DFT results

formula; system; functional; remark; result
V_Si close to the interface between nitrided SiO2 and the polar faces of 4H-SiC; 3.2 Å into the 4H-SiC from interface 1, the Si face, (0001), of 4H-SiC against nitrided SiO2, at a site bonded to 4 C; HSE06; "one site in one model; a metastable level; the defect moves or rebonds away from this site; a broken-symmetry spin state; this method missed its lab check; includes rebonding"; "E_vert(0 → -1) − EV in 4H-SiC 3.09 eV; reorganisation energy released in charge state -1 after vertical charge transition from 0 0.88 eV; E_vert(-1 → 0) − EV in 4H-SiC 1.06 eV; reorganisation energy released in charge state 0 after vertical charge transition from -1 1.15 eV; ΔQ (0/-1) 10.5 amu^½ Å"
Si vacancy near the Al2O3/4H-SiC(0001) interface; Al2O3/4H-SiC(0001) (Si face) interface 1, site in the 4H-SiC 5.9 Å from the interface, 4 C neighbours; HSE06; "one site in one model; the defect moves or rebonds away from this site; this method missed its lab check"; "E_vert(+1 → 0) − EV in 4H-SiC 2.51 eV; reorganisation energy released in charge state 0 after vertical charge transition from +1 0.46 eV; E_vert(0 → +1) − EV in 4H-SiC 1.54 eV; reorganisation energy released in charge state +1 after vertical charge transition from 0 0.51 eV; ΔQ (+1/0) 1.6 amu^½ Å"